Q: What does r²SCAN give for an unsupported nanowire of diameter 1 nm with its axis along [0001], made of rhenium in P6$_3$/mmc (24 atoms in one repeat length) (remark: this method missed its lab check on elements' work functions)?
A: The work function is 4.46 eV.

Q: What does DD-r2SCAN give for zinc incorporated on the silicon sublattice in zinc-blende SiGe in F-43m (ordered alloy, total magnetic moment 2 μB for q = 0 and 1 μB for q = -1) (remark: the spin is unsure; depends on the cell's size; such values missed their lab check)?
A: The vertical emission energy if radiative (electron capture at charge 0) is 0.88 eV, the vertical photoionization energy (electron release from charge -1) is 0.95 eV, the vertical emission energy if radiative (hole capture at charge -1) is 0.15 eV and the vertical photoionization energy (hole release from charge 0) is 0.22 eV.

Q: What does PBEsol + Kubo-Greenwood give for randomly distributed substitutional Rh on Ru sites in ruthenium aluminide in Pm-3m (concentration 50% on the ruthenium sublattice, 25.0 per 100 sites overall, frozen ions, orientationally averaged)?
A: The residual resistivity is 12.4 μΩ cm and the residual resistivity per defect concentration is 0.50 μΩ cm per % of sites.

Task: estimate the r²SCAN result for vacancy-mediated migration of scandium in ditungsten carbide in P-31m (substitutional on the W site, paired with V_W).
Answer: Bader charge of Sc (at the transition state) 1.55 e, magnetic moment of Sc (at the transition state) 0 μB, relaxation volume (at the transition state) 1.8 Å³ and shortest Sc-C distance (at the transition state) 2.17 Å

Task: estimate the r2SCAN on r2SCAN+rVV10 geometries result for HfS$_2$(P-3m1):As_S 5.56%, 1.7×10²¹ cm⁻³ (layered bulk, periodic dopants (q = 0), undoped r2SCAN+rVV10 cell, w/o SOC) (remark: not checked against measurements; its carriers are neither clearly free nor bound; the valence band edge is ill-defined).
Answer: shift on doping of the lowest level into which the valence band edge splits -0.278 eV, spectral weight of the lowest level into which the valence band edge splits 40 %, shift on doping of the second-lowest level into which the valence band edge splits 0.565 eV and spectral weight of the second-lowest level into which the valence band edge splits 53 %

Q: What does r2SCAN on HSE06 geometries give for an yttrium–zirconium defect pair ($\mathrm{Y_{Hf}}$–$\mathrm{Zr_{Hf}}$) in ferroelectric orthorhombic hafnium oxide (charge +1, spin 1, about C1 symmetry, nucleus: Zr with 7 O at 2.03 to 2.26 Å, part of the defect, 4.37 Å from the atom with the most spin) (remark: the electron may be partly the host's own)?
A: The quadrupole coupling eQVzz/h of ⁹¹Zr is -17.0 MHz and the net spin on the atom (in its Voronoi cell) is 0.000 electrons.

Task: estimate the rev-vdW-DF2 result for the breakup of surface-bound HCOOH into adsorbed HCO and OH fragments on the (110) face of molybdenum already carrying 3.6 PF$_3$ per square nanometer (simulation cell of 1.12 nm² in the surface plane) (remark: this method missed its lab check on clean surfaces' barriers).
Answer: activation barrier from the adsorbed reactant 0.28 eV, reverse activation barrier from the separately adsorbed products 1.81 eV and energy of the transition state less that on the clean surface, both relative to the gas -0.12 eV

Q: What does r²SCAN give for diffusion of the pair of substitutional S and a vacancy on Si sites along the (112)[1-10] symmetric tilt grain boundary in C11b WSi2 (remark: not checked against measurements)?
A: The segregation energy from the same defect in bulk WSi2 (negative if bound) is -2.22 eV.

Task: estimate the HISS result for a carbon–chlorine defect pair ($\mathrm{C_{Si}}$–$\mathrm{Cl_{i}}$) in diamond cubic silicon in Fd-3m (total magnetization (μB): 1 for q = 0, 0 for q = -1, metastable minimum for q = 0) (remark: it has rearranged away from the named sites; such barriers missed their lab check, and real ones can be far lower).
Answer: classical capture barrier from the configuration-coordinate curves (electron capture at charge 0) 0.04 eV, Marcus capture barrier (electron capture at charge 0) 0.03 eV and Marcus capture barrier (hole capture at charge -1) 1.06 eV

Q: What does PBEsol ΔSCF on r2SCAN geometries give for an added O atom (bonded to 2 Hf at 1.95 to 2.03 Å and 1 Ti at 2.01 Å; 1.9 Å into the amorphous HfO2 from the electrode's outer plane) at interstitial O (1.9 Å into the amorphous HfO2 from the electrode's outer plane) in a stack of amorphous HfO$_2$ layer between (001)-oriented TiN electrodes (remark: atoms' shifts narrowly missed their lab check; one small model of the interface; the stack has a lower, rebuilt form; includes a wider rearrangement of the stack; atoms move off their sites; the oxide's binding energies are probably too high)?
A: The core-level O 1s binding energy (from the Fermi level, calibrated to one measured line) is 530.86 eV.

Q: What does LAK with a full core hole on r2SCAN geometries give for an O atom (neighbours Zn at 1.99 Å (which has 4 O), In at 2.09 Å (5 O), In at 2.18 Å (6 O)) in amorphous oxide of In and Zn in the atomic ratio 1:2 (pristine, quenched model 1, 1 eV broadening, energies calibrated against the measured ZnO peak) (remark: such values missed their lab check; a learned potential made the glass)?
A: The onset of the O K-edge absorption (where the cross-section reaches 0.25 Mb) is 531.24 eV, the centroid of the O K-edge absorption (over 528 to 548 eV) is 538.15 eV, the peak energy of the O K-edge absorption (1st of 2 peaks) is 533.1 eV and the peak energy of the O K-edge absorption (2nd of 2 peaks) is 538.7 eV.

Q: What does r2SCAN+rVV10//rev-vdW-DF2 give for the elementary step RuCl₂(CO)₃* → RuCl₂(CO)₂* + CO* on Ru(0001) at an Cl precoverage of 3.9 nm⁻² (1.02 nm² cell) (remark: the same calculation in rev-vdW-DF2 missed its lab check on clean surfaces' barriers; the saddle has no imaginary mode on a rigid slab; the layer rearranges into a higher form than its reference, and a lower one may exist)?
A: The energy of the transition state less that on the clean surface, both relative to the gas is 0.79 eV.

Q: What does r²SCAN give for calcium incorporated on the gallium sublattice in monoclinic gallium oxide (on Ga bonded to 6 O at 2.00 Å on average, magnetization 1 μB per cell at charge 0 and 0 μB per cell at charge -1) (remark: such energies were too low in their lab check)?
A: The vertical emission energy if radiative (electron capture at charge 0) is 2.45 eV.

Task: estimate the r2SCAN ΔSCF on HSE06 geometries result for a Si atom (bonded to 4 N at 1.65 to 1.86 Å; 3.3 Å from the defect's centre; 5.1 Å into the amorphous Si3N4 from the interface at the metal face (0001) of Al0.25Ga0.75N) at interstitial H (charge +1; 4.7 Å into the amorphous Si3N4 from the interface at the N face (000-1) of Al0.25Ga0.75N) in a stack of Si$_3$N$_4$/Al$_{0.25}$Ga$_{0.75}$N (polar faces) (remark: atoms' shifts narrowly missed their lab check; one small model of the interface; the frozen core made Si's shifts 12% too large in test molecules).
Answer: core-level Si 2p binding-energy shift (relative to the same atom without the defect) 0.37 eV

Q: What does RPBE//rev-vdW-DF2 give for NiCl$_2$ adsorbed on Si-terminated NiSi$_2$(111) precovered with 8.7 Cl per nm² (simulation cell of 1.15 nm² in the surface plane) (remark: the same calculation in rev-vdW-DF2 missed its lab check on clean surfaces; the surface itself rearranges; it may split as it lands)?
A: The change in adsorption energy from the clean surface (positive if weaker) is 3.43 eV.

Q: What does r2SCAN-D4/SMD//B3LYP-D4 give for the aqueous cleavage of the Si-O bond of Si(OH)-O at a corner of the cube Si8O12, whose other corners bear H (a cluster model of SiO2) by HF with H3O⁺ (microsolvated by 3 additional H2O, c(preassociated etchant) = 1 mol/L, associative path) (remark: this method missed its lab check; in ωB97M-V/SMD it lies below a neighboring minimum, so is no barrier from that side)?
A: The Gibbs energy of the second transition state relative to the separated reactants (Si-O breaks and H transfer, 25 °C) is 60.5 kJ/mol.